Calculated properties

Ta3ZrNb2Sn2 (space group Pmm2) was studied in LAK, where its mean density of states in a window of roughly ±0.4 eV centred on EF equals 0.961 states/eV per atom.
Within DFT-LDA, a neutral S-on-Se antisite in a sheet of WSSe (36-atom cell) (remark: doubtful) is found to have an ionization potential of 5.4 eV.
A neutral vacancy on the sodium sublattice (V_Na) in Na3AgIn2 (space group Fd-3m) (24-atom cell, from the pure elements) was studied in PET-OMat-S (machine-learned potential), where its defect formation enthalpy ΔHf equals 0.6 eV.
Zr3Ge3N8 (space group R3) was studied in DFT (PBEsol), where its cell parameter a equals 9.411 Å and its c equals 6.835 Å.
A neutral vacancy on the sulfur sublattice (V_S) (site 1 of 3) in ordered MoS1.5Se0.5 (space group Pmn2_1) (24-atom cell) was studied in DFT (PBEsol), where its calculated gap between the highest occupied and lowest unoccupied levels equals 0.092 eV.
Within MACE-MPA-0+D3(BJ) (machine-learned potential), ordered InSe0.5S0.5 (space group P-6m2) is found to have an E_form of -0.5 eV per atom.
Within DFT-LDA, a neutral vacancy on the aluminum sublattice (V_Al) (site 2 of 2) in ordered Ga0.25Al0.75N (space group C222) (under -2.4% of biaxial strain in the (110) plane ({100} on the underlying cubic axes), 32-atom cell, from the pure elements) (remark: doubtful: it includes the strain energy of another functional's geometry) is found to have a defect formation enthalpy ΔHf of 8.9 eV.
Within optB86b-vdW, lithium-site gallium (Ga_Li) (next to 4 Li, 1 Na and 3 Sc) in NaLi6Sc (space group R-3m) (1 in 24) is found to have a mean density of states in a window of roughly ±0.4 eV centred on EF of 0.731 states/eV per atom.
Al substituting for Ti in 1T-TiS2 (space group P-3m1) (1 in 9) was studied in PET-MAD-S 1.6 (machine-learned potential) (remark: doubtful: it includes the strain energy of another functional's geometry), where its energy of substitution equals 2.2 eV.
As measured, bulk ZrPt (Cmcm) has a band gap of 0 eV (a metal, no gap). The (001) surface of ZrPt (space group Cmcm) (6.4 Å film) was studied in DFT (PBEsol), where its calculated energy band gap equals 0.0 eV.
O substituting for N in CrN (space group I4/mmm) (1 in 16) was studied in r2SCAN+rVV10 (remark: doubtful: it includes the strain energy of another functional's geometry), where its energy of substitution equals -2.0 eV.
ScAlN2 (space group P3m1) was studied in PET-OMAD-S (machine-learned potential), where its E_form equals -1.5 eV per atom.
Within DFT-LDA, Si2SnGe (space group P-4m2) is found to have a highest Gamma-point phonon wavenumber of the calculated cell of 382.3 cm-1 and a mixing enthalpy with respect to F-43m SiSn and F-43m SiGe of 32.34 meV per atom.
Within DFT (PBEsol), ordered Ba0.5Sr0.5NbO3 (space group Cmmm) is found to have a mean density of states in a window of roughly ±0.4 eV centred on EF of 0.241 states/eV per atom.
Within DFT (PBEsol), a (010) slab of TiTaAl4 (space group Amm2) (3.9 Å film) is found to have an electron work function of 4.2 eV.
Within DFT-LDA, Ag substituting for Ni (next to 1 Ge, 6 Ni and 6 Si) in Ni4GeSi3 (space group R3) (1 in 16) is found to have a mean density of states in a window of roughly ±0.4 eV centred on EF of 0.444 states/eV per atom.